Computed values

| Compound | Case | Theory | Remark | Result |
|---|---|---|---|---|
| the reaction H2* → 2 H* on Al-terminated RuAl(100) precovered with 7.4 CH3 per nm² | 1.07 nm² cell | harmonic transition-state theory on rev-vdW-DF2 | this method missed its lab check on clean surfaces' barriers | log₁₀(k_−1/s⁻¹), reverse step, per site with θ = 1 for each reacting adsorbate, T = 300 °C -1.5; log10 of the reactive sticking coefficient at 300 °C, neglecting site blocking by the layer -10.2 |
| reaction Ni(Me-amd)2* → Ni(Me-amd)* + Me-amd* on Ni(111) | Me-amd: N,N'-dimethylacetamidinate | harmonic transition-state theory on RPBE//rev-vdW-DF2 | the barrier may be too low, as DFT didn't follow the whole path | log₁₀(k_−1/s⁻¹), reverse step, per site with θ = 1 for each reacting adsorbate, T = 300 °C 4.0; log10 of the reactive sticking probability at 300 °C -14.4 |
| the reaction SiH2Cl2* → SiHCl2* + H* on Ni/Si-terminated NiSi(111) precovered with 2.6 PF3 per nm² | 1.16 nm² cell | harmonic transition-state theory on RPBE//rev-vdW-DF2 | the barrier may be too high, as the path starts above the reactants' lowest state; the layer rearranges into a higher form than its reference, and a lower one may exist | log₁₀(k_−1/s⁻¹), reverse step, per site with θ = 1 for each reacting adsorbate, T = 300 °C -5.1; log10 of the reactive sticking coefficient at 300 °C, neglecting site blocking by the layer -18.3 |
| reaction SiH3CH3* → CH3* + SiH3* on Si-terminated PtSi(011) (axes b < a < c) precovered with 3.8 CH3 per nm² | surface cell area 1.58 nm² | harmonic transition-state theory on RPBE//rev-vdW-DF2 | - | log₁₀(k_−1/s⁻¹), reverse step, per site with θ = 1 for each reacting adsorbate, T = 300 °C -11.8; log10 of the reactive sticking coefficient at 300 °C, neglecting site blocking by the layer -19.8 |
| Zn(C2H5)2* + WCl5* → Zn(C2H5)2Cl* + WCl4* on W(110) | - | harmonic transition-state theory on rev-vdW-DF2 | this method missed its lab check on barriers; a bond is so stretched that an adsorbate may be little more than its pieces; only an estimate, as no saddle converged | log₁₀(k_−1/s⁻¹), reverse step, per site with θ = 1 for each reacting adsorbate, T = 300 °C 13.1 |
| SiH2I2* dissociating into SiHI2* and H* on Ru/Si-terminated RuSi (CsCl type) (110) precovered with 2.1 trimethylenemethane per square nanometre | 0.97 nm² cell, tmm: trimethylenemethane | harmonic transition-state theory on rev-vdW-DF2 | this method missed its lab check on clean surfaces' barriers; the surface itself rearranges; the layer rearranges into a higher form than its reference, and a lower one may exist; the barrier may be too low, as DFT didn't follow the whole path | log₁₀(k_−1/s⁻¹), reverse step, per site with θ = 1 for each reacting adsorbate, T = 300 °C 3.0; log10 of the reactive sticking coefficient at 300 °C, neglecting site blocking by the layer 0.0 |
| Al(CH3CH(CH2)CH3)(CH3)(ads) → Al(CH3)(ads) + CH3CH(CH2)CH3(ads) on D0₂₃ ZrAl3(110) (Al-terminated) | - | harmonic transition-state theory on RPBE//rev-vdW-DF2 | no saddle, as the path falls straight to the products | log₁₀(k_−1/s⁻¹), reverse step, per site with θ = 1 for each reacting adsorbate, T = 300 °C 9.2 |
| elementary step N2* → 2N* on Ru(10-15) in the presence of 8.9 NH* per nm² | surface cell area 1.35 nm² | harmonic transition-state theory on optB88-vdW//rev-vdW-DF2 | the same calculation in rev-vdW-DF2 missed its lab check on clean surfaces' barriers; the layer rearranges into a higher form than its reference, and a lower one may exist; the barrier may be too high, as the path starts above the reactants' lowest state | log₁₀(k_−1/s⁻¹), reverse step, per site with θ = 1 for each reacting adsorbate, T = 300 °C 5.1 |
| the reaction Si3H8* + I* → SiH3SiH2SiH2* + HI* on Si-terminated TaSi2(10-12) precovered with 6.5 I per nm² | 1.53 nm² cell | harmonic transition-state theory on rev-vdW-DF2 | this method missed its lab check on clean surfaces' barriers; the surface itself rearranges; an adsorbed state may be short-lived; the barrier may be too high, as the path starts above the reactants' lowest state; the layer rearranges into a higher form than its reference, and a lower one may exist; the search may have missed a lower arrangement of the layer; a lower path, on which other bonds change too, may exist | log₁₀(k_−1/s⁻¹), reverse step, per site with θ = 1 for each reacting adsorbate, T = 300 °C 1.2 |
| CO2* → CO* + O* on Ir(211) at a CO precoverage of 7.3 nm⁻² | surface cell area 1.09 nm² | harmonic transition-state theory on optB88-vdW//rev-vdW-DF2 | the same calculation in rev-vdW-DF2 missed its lab check on clean surfaces' barriers; the layer rearranges into a higher form than its reference, and a lower one may exist; the layer has a lower arrangement that the search missed; the barrier may be too high, as the path starts above the reactants' lowest state; counts from the reactant's rearranged layer | log₁₀(k_−1/s⁻¹), reverse step, per site with θ = 1 for each reacting adsorbate, T = 300 °C -1.8 |
| dissociation of adsorbed HCl into Cl* and H* on Rh(211) at a Cl precoverage of 5.6 nm⁻² | surface cell area 1.07 nm² | harmonic transition-state theory on RPBE//rev-vdW-DF2 | - | log₁₀(k_−1/s⁻¹), reverse step, per site with θ = 1 for each reacting adsorbate, T = 300 °C 9.2 |
| the reaction H2* + Cl* → HCl* + H* on Al-terminated Al3Ti(110) precovered with 11.4 Cl per nm² | 1.4 nm² cell | harmonic transition-state theory on optB88-vdW//rev-vdW-DF2 | the same calculation in rev-vdW-DF2 missed its lab check on clean surfaces' barriers; the surface itself rearranges; the layer rearranges into a lower form than its reference; an adsorbed state may be short-lived; the layer has a lower arrangement that the search missed; the barrier may be far too high, as the path may not begin at the reactant's lowest pose; the layer rearranges into a higher form than its reference, and a lower one may exist; may include a further rebuilding of the surface; a lower path, on which other bonds change too, may exist; a lower path may have been missed | log₁₀(k_−1/s⁻¹), reverse step, per site with θ = 1 for each reacting adsorbate, T = 300 °C -11.3 |
| the reaction Hf(CH3O)(MeCp)2(CH3)* → Hf(MeCp)2(CH3)* + CH3O* on Si-terminated HfSi(210) (axes b < c < a) | - | harmonic transition-state theory on RPBE//rev-vdW-DF2 | DFT didn't follow the whole path | log₁₀(k_−1/s⁻¹), reverse step, per site with θ = 1 for each reacting adsorbate, T = 300 °C 5.7; log10 of the reactive sticking probability at 300 °C -15.9 |
| the reaction HCN* → CH* + N* on Si-terminated NbSi2(10-12) precovered with 3.9 Si per nm² | 1.53 nm² cell | harmonic transition-state theory on RPBE//rev-vdW-DF2 | the surface itself rearranges; an adsorbed state may be short-lived; the search may have missed a lower arrangement of the layer | log₁₀(k_−1/s⁻¹), reverse step, per site with θ = 1 for each reacting adsorbate, T = 300 °C -5.5 |
| reaction Co(EtCp)* → Co(cyclo[C(CHCH3)CHCHCHCH])* + H* on Co(0001) | - | harmonic transition-state theory on RPBE//rev-vdW-DF2 | an adsorbate's ring lies on the surface, and has nearly left its metal; the barrier may be too low, as DFT didn't follow the whole path | log₁₀(k_−1/s⁻¹), reverse step, per site with θ = 1 for each reacting adsorbate, T = 300 °C 7.4 |
| H loss from adsorbed SiH3Cl to give SiH2Cl* and H* on the Co/Si termination of CoSi(100) after preadsorption of 3.4 CO/nm² | surface cell area 1.17 nm² | harmonic transition-state theory on rev-vdW-DF2 | this method missed its lab check on clean surfaces' barriers | log₁₀(k_−1/s⁻¹), reverse step, per site with θ = 1 for each reacting adsorbate, T = 300 °C 9.7; log10 of the reactive sticking coefficient at 300 °C, neglecting site blocking by the layer 0.0 |